Task: estimate the HSE06 hybrid DFT result for interstitial H near the interface of Si3N4 with Al0.25Ga0.75N of either polarity (2.0 Å into the amorphous Si3N4 from interface 2, the N face, (000-1), of Al0.25Ga0.75N against Si3N4, bonded to 1 N at charge +1, bonded to 1 N at charge -1) (remark: one site in one model; shallow levels aren't counted; includes a wider rearrangement of the stack; the defect moves or rebonds away from this site; the H stays a proton, with its electrons on the stack's own atoms).
Answer: lowest-energy charge state with the Fermi level at the Al0.25Ga0.75N valence band edge 1 e and stable charge state at the CBM of Al0.25Ga0.75N -1 e

Q: What does B3LYP-D4/C-PCM give for the aqueous cleavage of the Sn-O bond of Sn(OH)3-OGa(OH)2(H2O) (a cluster model of an oxide of In, Ga, Zn or Sn, such as IGZO or ITO) by H2O2 (keeping its O-O bond) (3 further explicit waters, etchant at 1 mol/L, a path on which the metal first binds the new group) (remark: this method missed its lab check; the metal has fewer neighbors than in many solids, so may react far more easily than its film; the metal may hold too few waters; ωB97M-V's barriers on metals are below measured ones; forms with a further bridge, which can be much lower, were left out)?
A: The Gibbs free energy increase at 25 °C between the two points that define the ωB97M-V barrier is 34.5 kJ/mol.

Task: estimate the r2SCAN on HSE06 geometries result for Si on Hf's site next to Si on Hf's site in HfSiO4 in I41/amd (charge +1, spin 1/2, about C1 symmetry, nucleus: Si with 4 O at 1.60 to 1.71 Å, part of the defect, 7.07 Å from the atom with the most spin) (remark: the isotropic part lacks core polarization).
Answer: ²⁹Si isotropic hf coupling (A_xx + A_yy + A_zz)/3 0.01 MHz and anisotropic ²⁹Si hyperfine constant b (A∥ = a + 2b) -0.04 MHz

Task: estimate the ωB97X-D3(BJ) result for the gas-phase ligand exchange Ta((CH3)3CN)(N(CH3)2)3 + Al(CH3)3 → Ta((CH3)3CN)(N(CH3)2)2(CH3) + Al(N(CH3)2)(CH3)2.
Answer: S(products) − S(reactants) at 298 K and 1 bar 9.8 J/(mol K) and ΔZPE of reaction 2.3 kJ/mol

Task: estimate the r2SCAN+rVV10 result for the reaction Si-CH3 + HBr → Si-Br + CH4 of one molecule with one Si-CH3 bond in porous organosilicate glass (SiCOH) with a CH3:Si ratio of 2:3 (Si27C18O45H54 model) (site selected as typical, Si–C distance 1.84 Å, first shell of 3 O and 1 C for the attacked Si, 3 H and 1 Si for the leaving C, Si–C–neighbor angles 110°, 110°, 112°) (remark: barely checked against measurements; the glass is a bond-switching model; probably about 0.2 eV too low, to judge by coupled cluster on molecules).
Answer: saddle-point energy (isolated molecule + pristine glass taken as zero) 1.60 eV and activation energy relative to the molecule's lowest-energy state next to the bond 1.93 eV

Q: What does r2SCAN+rVV10 give for Sr,Nb-codoped polar orthorhombic HfO2 (Pca2₁) with 6.25% Sr and 12.5% Nb on the cation sites (all stresses relaxed to zero, one SQS model Hf26Nb4Sr2O64, homogeneous (not domain-wall) switching with polar and spacer layers swapped)?
A: The volume per cation site at the transition state is 35.54 Å³ and the calculated energy gap (at the transition state) is 3.6 eV.

Q: What does optB88-vdW//rev-vdW-DF2 give for the reaction RhCp(CO)2* → RhCp(CO)* + CO* on Rh(111) precovered with 7.6 CO per nm² (supercell area of 1.57 nm²) (remark: the same calculation in rev-vdW-DF2 missed its lab check on clean surfaces' barriers)?
A: The E_TS − E_IS, with the adsorbed reactant as initial state is 0.04 eV, the saddle-point energy with respect to the gaseous reactant is -2.87 eV and the transition-state destabilisation relative to the clean surface, both energies referenced to the gas (positive = less stable) is 0.26 eV.

Q: What does r2SCAN molecular dynamics give for the recoil ejection of Hf from the surface of bare monoclinic HfO2(-111) (kick 50° from the outward normal at a random open azimuth to the Hf atom, which has 6 Hf-O bonds to the surface and lies 0.91 Å below the highest atom, 1.31 nm² cell at 0 K) (remark: not checked against measurements)?
A: The estimated final outward KE of escaped HfO2 following a recoil of 37.87 eV is 2.78 eV, the estimated final outward KE of escaped HfO2 following a recoil of 41.9 eV is 4.96 eV and the estimated final outward KE of escaped HfO2 following a recoil of 54.09 eV is 11.41 eV.

Q: What does HSE06-D3(BJ)//r2SCAN+rVV10 give for the etch reaction MnCl2(s) + CH3OH(g) → MnCl(OCH3)(g) + HCl(g) of bulk MnCl2 in R-3m (remark: only r2SCAN+rVV10 has a lab check's verdict)?
A: The overall reaction energy, normalized per atom removed is 3.32 eV.

Task: estimate the r2SCAN with a full core hole result for a hydroxyl's O at interstitial H (charge +1) in a-In-Ga-O (cation ratio In:Ga = 3:1) (remark: such values missed their lab check; a learned potential made the glass; some sites aren't minima in HSE06; some sites include a lasting rearrangement of the glass).
Answer: onset energy of oxygen K-shell absorption (0.25 Mb crossing, 1 eV spectral broadening, calibrated with the measured ZnO peak, average of the 3 atoms with bonds to 1 In and 1 Ga) 533.32 eV, O K-edge XAS centroid (528–548 eV, 1 eV broadening, calibrated to the measured ZnO peak, averaged over 33 sites) 539.30 eV, centre of gravity of the oxygen K-edge X-ray absorption from 528 to 548 eV, with 1 eV broadening and the energy scale set by the measured ZnO peak, smallest of 33 site values 538.81 eV, O K-edge absorption centroid (528–548 eV, 1 eV broadening, calibrated to the measured ZnO peak, maximum over 33 sites) 540.26 eV, O K-edge NEXAFS centroid variability between sites (1 SD, n = 33) 0.32 eV and center of gravity of the O K-edge absorption between 528 and 548 eV, averaged over the 9 sites with 2 In and 1 Ga nearest neighbors (1 eV broadening, calibrated against the experimental ZnO peak) 539.49 eV

Task: estimate the r2SCAN meta-GGA result for an N dangling bond (backed by three Ga) with Se in place of the N near the interface of SiO2 on the polar faces of GaN (1.1 Å into the GaN from interface 2, the N face, (000-1), of GaN against SiO2) (remark: one site in one model; one charge is only metastable; the same calculation in HSE06 missed its lab check).
Answer: trap energy E_T − E_V for the +1/0 transition, with respect to the GaN valence band -0.02 eV

Task: estimate the r2SCAN+rVV10 result for the band of the in-plane vibration of H bonded to three Mo (mixed with the up-and-down vibration of H bonded to three Mo; 2 modes per cell) at the reacting site after the step Me* → CH2* + H* (earlier: Me is adsorbed alone) on Mo(110) with no preadsorbed species (1.1 nm² surface cell) (remark: not checked against measurements; the product may have lower forms).
Answer: infrared intensity per cell for polarization perpendicular to the surface 0.4 km/mol

Task: estimate the PBEsol ΔSCF on r2SCAN+rVV10 geometries result for an S atom (in FS; bonded to F, and to 4 Ta of the surface) of reacted SF6 (split into FS (on Ta) and 5 × F (on Ta)) on bare (110)-oriented tantalum surface (areal coverage of 0.81 per square nanometer) (remark: its lab check passed, but had no case like this; other products may be lower).
Answer: S 2p3/2 BE (vs. E_F, one-point calibration to experiment) 163.27 eV

Q: What does HISS give for In-deficient site (V_In) with added H close to the a-HfO2/a-In2O3 interface (0.8 Å from interface 1 on the amorphous In2O3 side) (remark: one site in one model; includes a wider rearrangement of the stack; not checked against measurements)?
A: The H binding energy at fixed charge state q = +2 (free-atom reference, positive = bound) is 4.77 eV, the binding energy with respect to atomic H (positive = exothermic binding) at E_F = E_V of amorphous In2O3 is 6.07 eV and the dissociation energy for release of a free H atom, E_F at midgap of a-In2O3 is 4.77 eV.

Task: estimate the DFT (PBEsol) result for the band of the bend of SiH bonded to Ge and two Si (2 modes per cell) at the reacting site before the step Br* + H* → HBr(g) (at two bonded surface atoms (Ge-Br and Ge-H)) on otherwise H-covered Si(110) (1.3 nm² cell).
Answer: intensity-weighted band center in the harmonic approximation 586 cm⁻¹

Q: What does harmonic transition-state theory on optB88-vdW//rev-vdW-DF2 give for the reaction SiH(CH3)3* → SiH(CH3)2* + CH3* on Ru(0001) precovered with 3.1 Me-amd per nm² (1.59 nm² cell, Me-amd: N,N'-dimethylacetamidinate) (remark: the same calculation in rev-vdW-DF2 missed its lab check on clean surfaces' barriers; the barrier may be too high, as the path starts above the reactants' lowest state; the barrier may be too low, as DFT didn't follow the whole path; may be too fast, as any rise to the separated fragments isn't counted)?
A: The log10 of the forward rate coefficient in s⁻¹ at 200 °C is -13.5, the log10 of the forward rate coefficient in s⁻¹ at 300 °C is -9.0, the log10 of the forward rate coefficient in s⁻¹ at 400 °C is -5.8 and the log10 of the reactive sticking coefficient at 300 °C, neglecting site blocking by the layer is -20.3.

Task: estimate the r2SCAN+rVV10 result for Be-doped tetragonal (P42/nmc) HfO2 with Be on 3.12% of cation sites and compensating vacancies on 1.56% of O sites (epitaxially strained to the (111) plane of the polar phase at +2% biaxial strain, in its own lowest-energy orientation, single Hf31BeO63 SQS) (remark: the tetragonal cell is distorted, and is tetragonal only on average).
Answer: mean bond length around Hf 2.131 Å

Task: estimate the r2SCAN+rVV10 on r2SCAN geometries result for an extra Rh atom in amorphous SiO2 with one OH group per six Si (q = +1 e, Fermi level in mid-gap, arithmetic mean over the global-minimum sites of the cells) (remark: not checked against measurements; the glass is a bond-switching model).
Answer: solution energy with bulk rhodium as the reference state 3.15 eV and solution energy referenced to the isolated Rh atom -2.63 eV

Q: What does TASK give for Mg_Ga point defect near the interface of a coherent Al0.25Ga0.75N epilayer on GaN(0001) (3.7 Å deep in GaN, interface 1, Ga-face (0001) GaN/Al0.25Ga0.75N) (remark: one site in one model; shallow levels aren't counted)?
A: The thermodynamically stable charge state for all Fermi levels in the GaN gap is -1 e.

Task: estimate the r2SCAN with a full core hole result for an O atom (neighbours Zn at 1.94 Å (which has 5 O), Zn at 1.95 Å (4 O), Zn at 1.98 Å (4 O), Ga at 2.24 Å (5 O)) in amorphous oxide with a metal composition of In:Ga:Zn = 2:1:3 (pristine, quenched model 5, 1 eV broadening, energies calibrated against the measured ZnO peak) (remark: such values missed their lab check; a learned potential made the glass).
Answer: O K-edge absorption onset at a cross section of 0.25 Mb 532.10 eV, intensity-weighted mean energy of the O K-edge absorption (528–548 eV) 538.59 eV, 1st peak energy in O K-XANES (of 2 peaks) 534.7 eV and position of the 2nd of 2 oxygen K-edge absorption peaks 541.9 eV

Task: estimate the rev-vdW-DF2 result for the surface reaction HCO* → CH* + O* over ZrSi2(021), Si-terminated, axes c < a < b (remark: this method missed its lab check; no saddle was found on the path).
Answer: maximum energy along the proposed reaction path, relative to the adsorbed reactant 0.55 eV

Q: What does harmonic transition-state theory on RPBE//rev-vdW-DF2 give for *AlCl → *Al + *Cl on the mixed Al/Ru-terminated RuAl(110) surface?
A: The log10 of the forward rate coefficient in s⁻¹ at 200 °C is 2.5, the log10 of the forward rate coefficient in s⁻¹ at 300 °C is 4.2, the log10 of the forward rate coefficient in s⁻¹ at 400 °C is 5.5, the log10 of the reverse rate coefficient in s⁻¹ per surface site at 300 °C, for unit coverages of the reacting species is 11.2 and the base-10 logarithm of the reactive sticking coefficient at 300 °C is 0.0.

Q: What does ωB97M-V/SMD//B3LYP-D4 with 12 explicit outer waters and a learned potential's vibrations give for the aqueous conversion of [Zr(C8H4O4)(OH)2(H2O)3] (capped trigonal prismatic, singlet, ligand bound by 2 carboxyl O) to [Zr(C8H4O4)(OH)2(H2O)2] (octahedral, singlet, ligand bound by 2 carboxyl O) (balanced by liquid water; ligand, in any protonation state: phthalate) (remark: not checked against measurements; unsure by about 10 kJ/mol)?
A: The ΔG° at 25 °C is 2.0 kJ/mol.

Task: estimate the r2SCAN meta-GGA result for an O atom (bonded to 2 Ga and 1 Zn; 3.43 Å from the defect) at an O vacancy with one H 3.5 Å away (charge -1; as H on metal; the missing O was bonded to 2 In and 1 Zn; the metals nearest to the vacant site are In at 1.6 Å, Zn at 1.7 Å, Zn at 1.8 Å, In at 3.6 Å and Zn at 4.0 Å) in amorphous oxide with a metal composition of In:Ga:Zn = 2:1:2 (remark: not checked against measurements; a learned potential made the glass; metals trap two of the electrons, and in HSE06 such forms are almost never as stable as charge +1; without the cell's charged background, about 0.2 eV higher per unit of positive charge; with the core hole its sign may differ).
Answer: initial-state O 1s core-level binding energy shift relative to the O average in the defect-free film 0.44 eV and initial-state ΔBE(O 1s) vs. the same atom without the defect 0.00 eV

Q: What does r2SCAN+rVV10 give for a gain peak (mostly the O-H stretch of OH bonded to Si) in the infrared difference spectrum (after less before, reacting groups only, field normal to the surface, 20 cm-1 line width) of the step Mg-O-H* + HfCl4 → Mg-O-HfCl3* + HCl (earlier: MgCp2 binds at O-H and loses Cp as CpH, then H2O replaces the grafted group's Cp with OH, releasing CpH) on OH-terminated α-cristobalite SiO2(101) with 4.9 single Si-OH groups per nm² (1.6 nm² surface cell) (remark: such values missed their lab check in r2SCAN+rVV10; other bonds also changed, which the equation doesn't show; the product may have lower forms)?
A: The vibrational frequency in the harmonic approximation is 3840 cm⁻¹.

Task: estimate the rev-vdW-DF2 result for SiH2Cl adsorbed on Co/Si-terminated CoSi(100) precovered with 0.6 iPr-dad per nm² (1.56 nm² cell, iPr-dad: 1,4-diisopropyl-1,4-diazabutadiene) (remark: this method missed its lab check on clean surfaces; the clean surface's cell may differ in width).
Answer: change in E_ads with respect to the pristine surface (positive = less strongly bound) -0.14 eV

Q: What does ωB97M-V//ωB97X-D3(BJ) give for the gas-phase protolysis TaBr5 + CH3CH2OH → Ta(CH3CH2O)Br4 + HBr (remark: this method missed its lab check on activation energies)?
A: The enthalpy of the singlet transition state relative to the separated reactants at 298 K is -16.3 kJ/mol.

Task: estimate the r2SCAN+rVV10 result for a surface Ni atom (bonded to 5 Si, and to F of the adsorbate; 0.3 Å above the adsorbate-free surface's top heavy atom) beside intact adsorbed TaF5 on clean NiSi(010) slab (Miller indices referred to the Pnma cell with b shortest) (areal coverage of 0.89 per square nanometer) (remark: the thin slab distorts; the surface is metastable, as it has a lower form; partly dissociated, with a bond stretched by over 18%; at best metastable, as a reacted form is lower).
Answer: smallest bond length d(Ni–Si) 2.23 Å, distance from Ni to its farthest bonded Si neighbor 2.58 Å and interatomic distance of the Ni-F bond (substrate to adsorbate) 2.21 Å

Task: estimate the r2SCAN meta-GGA result for Au diffusing by the vacancy mechanism in divanadium nitride in No. 162 (substitutional on the V site, paired with a V vacancy, chemical potentials limited by the elemental phases or spontaneous vacancy formation, competing compounds neglected) (remark: this method missed its lab check; diffusion in real samples may be far faster).
Answer: activation energy of diffusion with equilibrium vacancies, V-rich 4.82 eV and activation energy of diffusion with equilibrium vacancies, N-rich 3.18 eV

Q: What does ωB97X-D3(BJ) give for the product complex of the gas-phase ligand exchange Ni(dmap)2 + SiH(CH3)3 → NiH(dmap) + Si(CH3)3(OCH(CH2N(CH3)2)(CH3)) (singlet; dmap: 1-dimethylamino-2-propoxide)?
A: The ΔS with respect to the free reactants at 298 K and 1 bar is -175.9 J/(mol K) and the Σq_Hirshfeld (atoms of reactant 1) is 0.00 e.

Task: estimate the r2SCAN+rVV10 result for the reaction Sr-O + HF → Sr-F + H-O of one molecule with one Sr-O bond in amorphous SrTiO3 (lowest found in a search over such bonds) (remark: this method missed its lab check on reaction energies; a learned potential made the glass; the search is unsure in glasses with a metal; the attacked bond doesn't fully break).
Answer: net reaction energy E_rxn (reference: molecule in vacuum and empty glass matrix, negative values favorable) -2.17 eV

Task: estimate the harmonic transition-state theory on rev-vdW-DF2 result for the surface reaction MoO2Cl2(ads) + SiCl3(ads) → MoO2Cl(ads) + SiCl4(ads) on Si-terminated Mo5Si3(110) (remark: this method missed its lab check on barriers).
Answer: lg(k_f/s⁻¹) at 200 °C, site-normalised, unit coverages 1.8, lg(k_f/s⁻¹) at 300 °C, site-normalised, unit coverages 3.8, lg(k_f/s⁻¹) at 400 °C, site-normalised, unit coverages 5.2 and log10 of the reverse rate coefficient in s⁻¹ per surface site at 300 °C, for unit coverages of the reacting species 10.0